DFT results

compound  space group  theory  remark  result
titanium technetium oxide (Ti4Tc2O)  #227  r2SCAN  -  first-step mass gain due to Mg uptake 3.0 %
Ti2AlN (0001) grown on ZrTe2 (0001)  -  r2SCAN+rVV10  -  W_sep 1.90 J/m^2; closest atomic contact across the interface 2.66 Å; CPD -0.110 eV
magnesium niobium oxide (MgNb2O4)  #57  PBEsol  -  net magnetic moment μ 0.00 μB per atom
RuB2 (001)/MgSb2O6 (001) Schottky contact  -  r2SCAN+rVV10 with HSE06 band edges  this method failed a lab check: a barrier's change between two metals on one substrate  Schottky barrier height for electrons 0.900 eV; Schottky barrier height for holes 2.37 eV
TiS3 (10-1) deposited on CuGaS2 (101)  -  r2SCAN+rVV10 with HSE06 band edges  -  valence-band offset (TiS3 minus CuGaS2) -0.0106 eV; conduction-band offset (TiS3 minus CuGaS2) -1.11 eV
RuAl (110) in contact with MoC (10−11)  -  r2SCAN+rVV10  -  W_sep 4.10 J/m^2; work of adhesion Wad (at most 2γ_metal) 4.10 J/m^2; wetting angle θ 58.8 °; interlayer distance at the interface 2.11 Å
hafnium cobalt antimonide (Hf6CoSb2)  #189  r2SCAN  -  net magnetic moment μ 0.00 μB per atom
Pnma CaSnO3(010) on P21/c Ca3WO6(001)  -  r2SCAN+rVV10 with HSE06 band edges  -  valence-band offset (CaSnO3 minus Ca3WO6) -0.129 eV; conduction-band offset (CaSnO3 minus Ca3WO6) -0.540 eV
Na/AlGaAs2 (001)  -  r2SCAN  -  interfacial energy -0.586 J/m^2
Ir (111) grown on TiSi2 (010) [Fddd], lattice match 3  -  r2SCAN+rVV10  -  W_sep 5.32 J/m^2; closest atomic contact across the interface 2.30 Å; CPD 0.964 eV
Fm-3m Au(100) on I4/m Ga2Te5(121)  -  r2SCAN+rVV10  -  closest atomic contact across the interface 2.53 Å; interface dipole (ID) 0.177 eV
cubic CdS (100) deposited on PbS (100)  -  r2SCAN+rVV10 with HSE06 band edges  -  valence-band offset (CdS minus PbS) -1.46 eV; conduction-band offset (CdS minus PbS) 0.203 eV